DFT results

Compound & Theory & Remark & Φ$_{Bn}$ [eV] & Φ$_{Bp}$ [eV] \\
\hline
MgB$_{7}$(010) with a TiO(201) overlayer & r2SCAN+rVV10 with HSE06 band edges & this method failed a lab check: a barrier's change between two metals on one substrate & 0.701 & 1.45 \\
SrMg$_{2}$As$_{2}$(10$\bar{1}$1) with a TiN(100) overlayer & r2SCAN+rVV10 with HSE06 band edges & this method failed a lab check: a barrier's change between two metals on one substrate & 0.779 & 1.08 \\
ZnGeP$_{2}$(110) with a Pt(110) overlayer & r2SCAN+rVV10 with HSE06 band edges & this method failed a lab check: a barrier's change between two metals on one substrate & 1.01 & 0.862 \\
SrAl$_{4}$O$_{7}$(100) with an Ac(111) overlayer & r2SCAN+rVV10 with HSE06 band edges & this method failed a lab check: a barrier's change between two metals on one substrate & 0.999 & 4.59 \\